| compound | space group | system | method | remark | E_form [eV] |
|---|---|---|---|---|---|
| hexagonal MgGa3 | P63/mmc | neutral hydrogen at an interstitial site (H_i), 24-atom cell, Mg-rich | DFT-LDA | doubtful: it includes the strain energy of another functional's geometry | 0.26 |
| hexagonal pentatantalum trisilicide | P63/mcm | neutral tantalum vacancy defect (VTa) (8-fold site), 32-atom cell, Ta-rich | r2SCAN meta-GGA | - | 1.92 |
| monoclinic Ta2PdS6 | C2/m | neutral sulfur vacancy defect (VS) (site 2 of 3), 27-atom cell, from the pure elements | DFT-LDA | doubtful: it includes the strain energy of another functional's geometry | 3.11 |
| trigonal ordered In0.125Ga0.875Se0.875S0.125 | P3m1 | neutral selenium vacancy defect (VSe) (site 1 of 7), 48-atom cell, from the pure elements | PBE+D3(BJ) | - | 2.87 |
| cubic KMgH3 (potassium magnesium hydride) | Pm-3m | neutral hydrogen vacancy defect (VH), 40-atom cell, from the pure elements | PBE+D3 | doubtful | 1.79 |
| Al4PSbAs2 | I-4 | neutral As vacancy (site 2 of 2), 32-atom cell, from the pure elements | PBEsol+D3(BJ) | doubtful: it includes the strain energy of another functional's geometry | 3.88 |
| LiSrTiH6 | F-43m | neutral Ti vacancy, 36-atom cell, from the pure elements | DFT (PBEsol) | - | 4.50 |
| TiHf2NbO8 | Pmmm | neutral O vacancy (next to 2 Hf and 1 Nb), 36-atom cell, from the pure elements | DFT-LDA | - | 7.22 |
| NbMoSe2Te2 | P-6m2 | neutral Mo vacancy, 24-atom cell, from the pure elements | rev-vdW-DF2 | - | 2.66 |
| orthorhombic CuGaSSe | I212121 | neutral antisite sulfur on the selenium sublattice (SSe), 32-atom cell, from the pure elements | PBE+D3(BJ) | doubtful: it includes the strain energy of another functional's geometry | -0.35 |
| tetragonal HfTaC2 | P4/mmm | neutral hafnium vacancy defect (VHf), 32-atom cell, from the pure elements | PET-OMAD-S (machine-learned potential) | - | 6.84 |
| monoclinic ordered In0.375Ga0.375Al0.25N | Cm | neutral gallium vacancy defect (VGa) (site 2 of 3), 32-atom cell, from the pure elements | PET-OMat-S+D3(BJ) (machine-learned potential) | - | 6.98 |
| tetragonal ordered SrHf0.5Ti0.5O3 | I4/m | neutral antisite hafnium on the titanium sublattice (HfTi), 40-atom cell, from the pure elements | DFT (PBEsol) | doubtful | -0.61 |
| tetragonal SrCu2As2 | I4/mmm | neutral antisite arsenic on the copper sublattice (AsCu), 25-atom cell, from the pure elements | DFT (PBEsol) | - | 1.44 |
| orthorhombic ordered Sn0.5Ge0.5O2 | Cmmm | neutral oxygen vacancy defect (VO) (next to 1 Ge and 2 Sn), 24-atom cell, from the pure elements | DFT (PBE) | - | 3.60 |
| trigonal ScGa3Al2N6 | P3m1 | neutral aluminum vacancy defect (VAl) (site 2 of 2), 36-atom cell, from the pure elements | DFT-LDA | - | 10.09 |
| orthorhombic Si6CGe5 | Pmm2 | neutral antisite carbon on the silicon sublattice (CSi) (site 4 of 4), 48-atom cell, from the pure elements | rSCAN | doubtful: it includes the strain energy of another functional's geometry | 2.27 |
| ZnSiAs2 | I212121 | neutral Zn vacancy, under -1% of biaxial strain in the (100) plane (on the ordered crystal's own axes), 32-atom cell, from the pure elements | PET-OMat-S (machine-learned potential) | - | 1.66 |
| GeTiO4 | F-43m | neutral Ge vacancy, 24-atom cell, from the pure elements | DFT (PBEsol) | - | 13.35 |
| cubic Ru (ruthenium metal) | Fm-3m | neutral lattice vacancy (VRu), 27-atom cell, from the pure elements | DFT (PBE) | - | 2.50 |
| trigonal Cu2Al3 | P-3m1 | neutral carbon at an interstitial site (C_i), 30-atom cell, Al-rich | MACE-MPA-0 (machine-learned potential) | - | 1.99 |
| hexagonal LiYGa4 | P-6m2 | neutral lithium vacancy defect (VLi), 36-atom cell, from the pure elements | DFT-LDA | doubtful: it includes the strain energy of another functional's geometry | 1.17 |
| tetragonal CuPt | P4/mmm | neutral hydrogen at an interstitial site (H_i), 24-atom cell, Pt-rich | DFT (PBE) | - | 0.43 |
| C15 NaAu2 | - | neutral antisite sodium on the gold sublattice (NaAu), 24-atom cell, Na-rich | PET-MAD-S 1.6 (machine-learned potential) | - | -0.23 |